First-principles data

Calculations on polar orthorhombic (Pca21) HfO2 with Ca on 3.12% of the cation sites, compensating vacancies on 1.56% of the O sites and uncompensated vacancies on 1.56% of the O sites (stress-free, one quasi-random Hf31CaO62 cell, single domain, axis 1 the long one and 3 along the polarization as counted from fluorite) with LDA (remark: not checked against measurements) yield an elastic constant C44 of 89 GPa, an elastic constant C55 of 92 GPa and an elastic constant C66 of 127 GPa. Calculations on polar orthorhombic (Pca21) HfO2 with Al on 12.5% of the cation sites and Mo on 6.25% of the cation sites (stress-free, one quasi-random Hf26Al4Mo2O64 cell, single domain, axis 1 the long one and 3 along the polarization as counted from fluorite) with GGA-PBEsol (remark: not checked against measurements) yield an elastic constant C44 of 69 GPa, an elastic constant C55 of 46 GPa and an elastic constant C66 of 90 GPa. Calculations on beryllium-doped HfO2 in the polar Pca2_1 phase, Be on 3.12% of cation sites with compensating V_O on 1.56% of O sites ((111) film with εxx = εyy = -2% in the film plane, one quasirandom Hf31BeO63 supercell, monodomain, index 1 for the long axis, index 3 for the polarization direction relative to fluorite) with GGA-PBEsol (remark: not checked against measurements) yield an elastic constant C44 of 90 GPa, an elastic constant C55 of 97 GPa and an elastic constant C66 of 131 GPa. Calculations on Pca2₁ ZrO2 with Ca on 3.12% and W on 3.12% of the cation sites (no applied stress, random alloy modelled by one Zr30CaWO64 SQS, single-domain, axis convention: 1 the longest axis, 3 parallel to P on the fluorite-referenced branch) with GGA-PBEsol (remark: not checked against measurements) yield an elastic constant C44 of 79 GPa, an elastic constant C55 of 80 GPa and an elastic constant C66 of 115 GPa. Calculations on Pca2₁ Hf0.5Zr0.5O2 with Ca on 6.25% and Ta on 12.5% of the cation sites (no applied stress, random alloy modelled by one Hf13Zr13Ta4Ca2O64 SQS, single-domain, axis convention: 1 the longest axis, 3 parallel to P on the fluorite-referenced branch) with r2SCAN+rVV10 (remark: not checked against measurements) yield an elastic constant C44 of 88 GPa, an elastic constant C55 of 88 GPa and an elastic constant C66 of 126 GPa. Calculations on Pca2₁ HfO2 with Ca on 6.25% and W on 6.25% of the cation sites (no applied stress, random alloy modelled by one Hf28Ca2W2O64 SQS, single-domain, axis convention: 1 the longest axis, 3 parallel to P on the fluorite-referenced branch) with GGA-PBEsol (remark: not checked against measurements) yield an elastic constant C44 of 84 GPa, an elastic constant C55 of 83 GPa and an elastic constant C66 of 121 GPa. Calculations on Al-doped ferroelectric orthorhombic ZrO2 (Pca2_1) with 12.5% of the cations substituted, the dopants clustered on neighboring sites and charge-compensating vacancies on 3.12% of the O sites (zero stress, Zr28Al4O62 supercell, single domain, axis 1 ∥ long axis, axis 3 ∥ P (fluorite reference)) with r²SCAN (remark: not checked against measurements) yield an elastic constant C44 of 70 GPa, an elastic constant C55 of 29 GPa and an elastic constant C66 of 88 GPa. With LDA, we obtain for polar orthorhombic (Pca21) HfO2 with Y on 6.25% of the cation sites and Mo on 3.12% of the cation sites (stress-free, one quasi-random Hf29Y2MoO64 cell, single domain, axis 1 the long one and 3 along the polarization as counted from fluorite) (remark: not checked against measurements) an elastic constant C44 of 92 GPa, an elastic constant C55 of 96 GPa and an elastic constant C66 of 136 GPa. Calculations on polar orthorhombic (Pca2_1) Hf0.5Zr0.5O2, Ca on 3.12% of cation sites, compensating O vacancies on 1.56% of O sites, uncompensated O vacancies on 1.56% of O sites (no applied stress, random alloy modelled by one Zr16Hf15CaO62 SQS, single-domain, axis convention: 1 the longest axis, 3 parallel to P on the fluorite-referenced branch) with HSE (remark: not checked against measurements) yield an elastic constant C44 of 84 GPa, an elastic constant C55 of 76 GPa and an elastic constant C66 of 115 GPa. Calculations on Pca2₁ Hf0.5Zr0.5O2 with Al on 6.25% and Ta on 6.25% of the cation sites ((001) film with εxx = εyy = 0% in the film plane, one quasirandom Hf14Zr14Al2Ta2O64 supercell, monodomain, index 1 for the long axis, index 3 for the polarization direction relative to fluorite) with r²SCAN (remark: not checked against measurements) yield an elastic constant C44 of 86 GPa, an elastic constant C55 of 68 GPa and an elastic constant C66 of 114 GPa. Calculations on Pca2₁ HfO2 with Ca on 3.12% and W on 3.12% of the cation sites (no applied stress, random alloy modelled by one Hf30CaWO64 SQS, single-domain, axis convention: 1 the longest axis, 3 parallel to P on the fluorite-referenced branch) with r²SCAN (remark: not checked against measurements) yield an elastic constant C44 of 93 GPa, an elastic constant C55 of 86 GPa and an elastic constant C66 of 129 GPa. With r2SCAN+rVV10, we obtain for polar orthorhombic (Pca21) HfO2 with S on 3.12% of the anion sites (stress-free, Hf32O62S2 cell, single domain, axis 1 the long one and 3 along the polarization as counted from fluorite) (remark: not checked against measurements) an elastic constant C44 of 85 GPa, an elastic constant C55 of 98 GPa and an elastic constant C66 of 138 GPa.